DFT results

ZnFeInO4 in P21/m by r2SCAN+U -> largest site-resolved magnetic moment 3.79 μB, μ0M 0.00 T, energy of the lowest non-ferromagnetic order relative to the ferromagnetic state -103.2 meV per magnetic atom
Y3MgSn2 in Pmn21 by DFT-r2SCAN -> largest site-resolved magnetic moment 0.29 μB, μ0M 0.15 T, spin polarization ratio at the Fermi energy (absolute value) 0.00 %, energy of the lowest non-ferromagnetic order relative to the ferromagnetic state 12 meV per magnetic atom
AlNiZn2 in Pm by DFT-r2SCAN -> V/N 13.1 A^3/atom
AcAlNaNbO6 in R3 by DFT-HSE06 -> calculated smallest direct band-gap energy Eg,dir 4.48 eV
BBiNi in P2_1/m by r2SCAN+rVV10 -> crystallographic density Dx 9.59 g cm⁻³, ΔE vs. competing phases 79 meV atom⁻¹, atomisation energy per atom 4.68 eV/atom, density of states at the Fermi energy 0.38 per eV per atom
AuBaV3 in P4/nmm by DFT-r2SCAN -> E_form -0.26 eV/atom
sulphur in P2_12_12 by rev-vdW-DF2 -> E_form 0.01 eV/atom; vs measured: S (monoclinic, P21/c): formation enthalpy = 0.3 kJ/mol (relative to orthorhombic S)
Cr3S12Sc2 in P321 by DFT-r2SCAN -> crystallographic density Dx 2.94 g cm⁻³, ΔE vs. competing phases 163 meV atom⁻¹, atomisation energy per atom 4.12 eV/atom